DFT (PBE) predicts that Si8GeCSn6 [No. 8] (remark: doubtful: the cell and its end members may not have kept one structure) has an energy of mixing from Si4GeSn3 and Si4CSn3 in the Pm structure of 75.72 meV/atom.